Computed values

[ωB97M-V/SMD//B3LYP-D4] first intermediate in the aqueous cleavage of the Ge-Ge bond of GeH2(GeH3)-GeH3 (a cluster model of germanium) by F⁻, 2 further explicit waters, etchant at 1 mol/L, direct path with no adduct; at this point: with the bond broken and a new group on the center: Ge-Ge Wiberg bond order (bond to the leaving group) = 0.12, IAO partial charge of the central Ge = 0.63 e, leaving Ge atom charge (IAO) = -0.30 e, bond order (Wiberg) of the new Ge–F linkage = 0.43
[ωB97M-V/SMD//B3LYP-D4] first transition state in the aqueous cleavage of the Ge-Ge bond of Ge(GeH3)2(OH)-GeH3 (a cluster model of germanium) by HF with H3O⁺, 3 further explicit waters, etchant at 1 mol/L, its parts already together, associative path; at this point: Ge-F forms and H transfer (remark: a structure keeps a stray imaginary mode): Ge-Ge Wiberg bond order (bond to the leaving group) = 0.97, IAO partial charge of the central Ge = 0.39 e, leaving Ge atom charge (IAO) = 0.31 e, Wiberg bond index of the forming Ge–F bond = 0.17
[ωB97M-V/SMD//B3LYP-D4] second transition state in the aqueous cleavage of the Ge-Ge bond of GeH(OH)2-GeH3 (a cluster model of germanium) by HF with H3O⁺, 3 further explicit waters, etchant at 1 mol/L, its parts already together, associative path; at this point: Ge-Ge breaks: Ge-Ge Wiberg bond order (bond to the leaving group) = 0.11, IAO partial charge of the central Ge = 1.53 e, leaving Ge atom charge (IAO) = -0.38 e
[ωB97M-V/SMD//B3LYP-D4] the transition state in the aqueous oxidation of the Ge-Ge bond of Ge(SiH3)2(OH)-GeH3 (a cluster model of SiGe) by peracetic acid, 3 further explicit waters, etchant at 1 mol/L, one-step oxidation; at this point: 2 Ge-O bonds form, Ge-Ge breaks, O-O breaks and H transfer: Ge-Ge Wiberg bond order (bond to the leaving group) = 0.75, IAO partial charge of the central Ge = 0.46 e, leaving Ge atom charge (IAO) = 0.32 e, Wiberg bond index of the forming Ge–O bond = 0.36
[ωB97M-V/SMD//B3LYP-D4] the transition state in the aqueous cleavage of the Ge-Ge bond of GeH2(OH)-GeH3 (a cluster model of germanium) by acid hydrolysis with H3O⁺, 3 further explicit waters, etchant at 1 mol/L, direct path with no adduct; at this point: Ge-O forms, Ge-Ge breaks and H transfer: Ge-Ge Wiberg bond order (bond to the leaving group) = 0.12, IAO partial charge of the central Ge = 1.17 e, leaving Ge atom charge (IAO) = -0.33 e, Wiberg bond index of the forming Ge–O bond = 0.62
[ωB97M-V/SMD//B3LYP-D4] first transition state in the aqueous oxidation of the Ge-Ge bond of Ge(OGeH3)3-GeH3 (a cluster model of germanium under its native oxide) by peracetic acid, 3 further explicit waters, etchant at 1 mol/L, multistep oxidation; at this point: Ge-O forms and 2 H transfers (remark: a structure keeps a stray imaginary mode; the vibrations don't confirm a saddle): Ge-Ge Wiberg bond order (bond to the leaving group) = 0.90, IAO partial charge of the central Ge = 1.29 e, leaving Ge atom charge (IAO) = 0.32 e, Wiberg bond index of the forming Ge–O bond = 0.13